Simulation summary

Co1 Mn1 N2 Zn6 (No. 139)
functional: r²SCAN
remark: doubtful: the cell isn't fully relaxed
density of states within about 0.4 eV of the Fermi level: 0.410 states/eV per atom
spin polarisation near the Fermi level: -20.43 %
largest spin moment on one atom: 2.991 μB
energy of mixing from Zn3CoN and MnZn3N in the P4/mmm structure: 26.86 meV/atom

Pt5 Rh1 (No. 10)
functional: PBEsol
density of states within about 0.4 eV of the Fermi level: 1.547 states/eV per atom